Calculated properties

Within r2SCAN meta-GGA, CsCa3O (space group P4/nmm, tetragonal) is found to have a density of 2.01 g/cm³, an energy above competing phases of 285 meV/atom, a cohesive energy of 2.96 eV/atom and a states at Fermi level of 0.54 per eV per atom.

Ta35WN18 (space group P1, triclinic) was studied in r2SCAN meta-GGA, where its density equals 15.71 g/cm³, its energy above competing phases equals 33 meV/atom, its cohesive energy equals 7.90 eV/atom and its states at Fermi level equals 0.40 per eV per atom.

Ca3La2Ni6 (space group R-3m, rhombohedral) was studied in r²SCAN+rVV10, where its density equals 4.86 g/cm³, its energy above competing phases equals 33 meV/atom, its cohesive energy equals 4.21 eV/atom and its states at Fermi level equals 0.65 per eV per atom.

Rh2Ir5Sn6Po2 (space group P-3m1, trigonal) was studied in r2SCAN meta-GGA, where its density equals 12.13 g/cm³, its energy above competing phases equals 34 meV/atom, its cohesive energy equals 4.93 eV/atom and its states at Fermi level equals 0.47 per eV per atom.